Calculations on InAl5As5Sb in Cm, monoclinic with DFT (r2SCAN) yield a volume per atom of 25 Å3/atom.

Calculations on Ca6SO2I6 in P-31m with HSE06+D3(BJ) yield a calculated E_g (direct) of 3.655 eV, a direction-averaged hole mass m_h (harmonic mean) of 0.543 m₀, an isotropic shear modulus μ (Hill approximation) of 15.06 GPa, a modulus of elasticity (Hill average) of 38.82 GPa, a C11 of 65.76 GPa and a C12 of 29.13 GPa.